With r²SCAN, we obtain for the (010) face of MoW$_2$ [#63] (13.3 Å film) a γ$_{surf}$ of 3.30 J m⁻².

With PET-OMAD-S (machine-learned potential), we obtain for the (11-20) face of PtRu$_5$ [#187] (8.1 Å film) a γ$_{surf}$ of 3.35 J m⁻².

Calculations on the (0001) face of Ni$_2$Se$_3$ [#167] (5.2 Å film) with GGA-PBEsol yield a γ$_{surf}$ of 0.60 J m⁻².

With r²SCAN, we obtain for the (100) face of Al$_2$GaBN$_4$ [#82] (6.3 Å film) (remark: doubtful: a missing or small moment may come from starting with too little spin, or none) a γ$_{surf}$ of 5.03 J m⁻².

With SevenNet-0 (machine-learned potential), we obtain for the (10-10) face of CoZrC [#189] (10.3 Å film) a γ$_{surf}$ of 1.73 J m⁻².

Calculations on the (100) face of CoRhP [#129] (8.8 Å film) with HSE (remark: doubtful: it includes the strain energy of another functional's geometry) yield a γ$_{surf}$ of 2.24 J m⁻².

Calculations on the (100) face of tetragonal zirconium trialuminide (8.0 Å film) with PET-OMat-S (machine-learned potential) yield a γ$_{surf}$ of 1.60 J m⁻².

With r²SCAN, we obtain for the (110) face of B$_2$CS [#122] (5.8 Å film) a γ$_{surf}$ of 1.64 J m⁻².

With GGA-PBEsol, we obtain for the (10-10) face of InPdHf [#189] (6.6 Å film) a γ$_{surf}$ of 1.89 J m⁻².

With GGA-PBEsol, we obtain for the (110) surface of MnPd4Al5 [P4/mmm] (4.3 Å film) a γ$_{surf}$ of 1.50 J m⁻².

With r²SCAN, we obtain for the (110) face of CuCo$_2$Nb [#225] (10.2 Å film) a γ$_{surf}$ of 2.62 J m⁻².

With PBEsol+D3, we obtain for the (001) surface of Li2AuSn2 [I41/amd] (4.9 Å film) (remark: doubtful: it includes the strain energy of another functional's geometry) a γ$_{surf}$ of 1.18 J m⁻².

Calculations on the (110) face of Al$_2$MnCr [#99] (8.2 Å film) with PET-OMat-S (machine-learned potential) yield a γ$_{surf}$ of 1.79 J m⁻².

Calculations on the (010) surface of RuPSe [P21/c] (8.9 Å film) with rev-vdW-DF2 (remark: doubtful: it includes the strain energy of another functional's geometry) yield a γ$_{surf}$ of 1.46 J m⁻².

Calculations on the (11-20) face of SnPbMgSe$_3$ [#156] (6.2 Å film) with HSE yield a γ$_{surf}$ of 0.43 J m⁻².

With HSE12s, we obtain for the (100) surface of WMo [P4/nmm] (8.9 Å film) (remark: doubtful: it includes the strain energy of another functional's geometry) a γ$_{surf}$ of 3.65 J m⁻².

With GGA-PBEsol, we obtain for the (100) face of In$_2$Au$_2$La [#139] (8.7 Å film) a γ$_{surf}$ of 0.97 J m⁻².

With LDA, we obtain for the (100) surface of IrIn [C2/m] (6.5 Å film) (remark: doubtful: it includes the strain energy of another functional's geometry) a γ$_{surf}$ of 1.43 J m⁻².

Calculations on the (10-11) face of μ-Fe$_7$W$_6$ (4.0 Å film) with r²SCAN (remark: doubtful) yield a γ$_{surf}$ of 3.16 J m⁻².

With r²SCAN, we obtain for the (001) surface of Y2PtSi [P21/m] (7.3 Å film) a γ$_{surf}$ of 1.32 J m⁻².

Calculations on the (001) surface of CaMg4Ag2 [P42/mnm] (9.1 Å film) with LDA (remark: doubtful: it includes the strain energy of another functional's geometry) yield a γ$_{surf}$ of 1.03 J m⁻².

With GGA-PBEsol, we obtain for the (010) face of ReLa$_2$LiO$_6$ [#14] (8.5 Å film) a γ$_{surf}$ of 1.13 J m⁻².

Calculations on the (10-10) face of OsScGe [#189] (6.0 Å film) with GGA-PBEsol yield a γ$_{surf}$ of 2.36 J m⁻².

With r²SCAN, we obtain for the (001) face of CaSe$_2$O$_5$ (calcium diselenite) [#15] (5.4 Å film) a γ$_{surf}$ of 0.26 J m⁻².

Calculations on the (10-10) face of RhRu [#164] (9.3 Å film) with HSE (remark: doubtful: it includes the strain energy of another functional's geometry) yield a γ$_{surf}$ of 2.82 J m⁻².

Calculations on the (110) face of FeMoV$_2$ [#225] (6.2 Å film) with LDA (remark: doubtful: it includes the strain energy of another functional's geometry) yield a γ$_{surf}$ of 3.39 J m⁻².

Calculations on the (10-11) face of SnLiAs [#166] (14.4 Å film) with PET-OMat-S (machine-learned potential) yield a γ$_{surf}$ of 0.31 J m⁻².

Calculations on the (100) surface of RbKSc2As2O [I4mm] (4.3 Å film) with SevenNet-l3i5 (machine-learned potential) yield a γ$_{surf}$ of 0.48 J m⁻².

Calculations on the (11-20) face of Ga$_4$BP$_4$Sb [#160] (7.6 Å film) with GAM (remark: doubtful: it includes the strain energy of another functional's geometry) yield a γ$_{surf}$ of 0.22 J m⁻².

With HSE, we obtain for the (10-10) face of In$_3$PAs$_2$ [#164] (6.8 Å film) (remark: doubtful: it includes the strain energy of another functional's geometry) a γ$_{surf}$ of 0.53 J m⁻².

With r²SCAN, we obtain for the (110) face of Ag$_2$PdY$_3$ [#123] (10.0 Å film) a γ$_{surf}$ of 1.07 J m⁻².

With SevenNet-l3i5 (machine-learned potential), we obtain for the (100) face of RuPS [#14] (16.0 Å film) a γ$_{surf}$ of 0.78 J m⁻².